First-principles data

La3Zr (I4/mmm, no. 139) by r²SCAN -> Fermi-level density of states 1.36 per eV per atom
Mg2Pd5GaSi2 (P4/mbm) by r²SCAN -> Fermi-level density of states 0.31 per eV per atom
Sc2Ru3Si5 (Ibam, no. 72) by r²SCAN -> Fermi-level density of states 0.14 per eV per atom
La4RuIr (Cmmm, no. 65) by r²SCAN -> Fermi-level density of states 0.65 per eV per atom